Simulation summary

Formula; Symmetry; Case; Functional; Remark; Result
the gas-phase reaction HMe-amd → CH3NC(CH3)NCH2 + H2; -; HMe-amd: N,N'-dimethylacetamidine; ωB97M-V//PBE0-D3(BJ); this method missed its lab check on main-group barriers; one-step enthalpy of activation, 298 K 320.1 kJ/mol
dissociation of BOC(CH3)(CHC(CH3)(O))* into acac* and B* on Ru(10-15); -; acac: acetylacetonate; r2SCAN+rVV10//rev-vdW-DF2; not checked against measurements; reaction energy relative to isolated adsorbed species, without coadsorbate interactions -0.08 eV
solid Co(C5Me5)2; -; molecular crystal, space group Cmce, 2 formula units per primitive cell; rev-vdW-DF2; "this method missed its lab check on differences between like compounds; the crystal has an imaginary mode"; Δ_subE_ZPE -4.0 kJ/mol
AlN; #186; C replacing Al at the I2 fault, (0001) plane,, charge state +1; PBEsol on r2SCAN geometries; not checked against measurements; "dopant segregation energy at the site closest to the fault plane, taken from the side of the polar fault with the lower dopant energy, negative values meaning segregation is favored 0.410 eV; dopant segregation energy at the most favorable site near the fault, taken from the side of the polar fault with the lower dopant energy, negative values meaning segregation is favored 0.019 eV"